Calculated properties

crystal; system; functional; remark; oxygen-17 quadrupolar coupling C_Q [MHz]
low-density a-InGaZnO4 model with ρ = 5.24 g·cm⁻³; O atom (bonded to 1 In and 2 Zn at 1.91 to 2.11 Å), defect-free quenched configuration #3; HSE06 on r²SCAN geometries; "such values missed their lab check; a learned potential made the glass"; 1.99